Calculated properties

crystal, symmetry, system, functional, ionization energy [eV]
In2AlAs2Sb, I-4m2, "(100) surface, 10.8 Å film", r2SCAN+SOC, 4.84